Q: What does PBEsol+D3(BJ) give for the (010) face of NaLiH4N2 [Fdd2] (slab thickness = 10.5 Å)?
A: The ionisation energy is 3.99 eV.

When Bi2Te3 (R-3m) is measured, the ionisation energy is 5.3 eV (photoemission threshold).
Q: What does HSE06@PBE give for a free-standing 2D crystal of bismuth(III) telluride [R-3m] (2 layers thick)?
A: The ionisation energy is 5.06 eV.